Computed values

Task: estimate the r²SCAN result for LaMnNP (P4/nmm).
Answer: density of states within about 0.2 eV of the Fermi level 0.138 states/eV per atom, spin polarisation near the Fermi level 22.37 % and largest spin moment on one atom 1.970 μB